Calculated properties

NbCl5 adsorbate on the clean (111) surface of iridium, molecular adsorption, coverage 0.98 nm⁻² by r²SCAN+rVV10 (remark: this method missed its lab check) → adsorption energy (negative if bound) -3.24 eV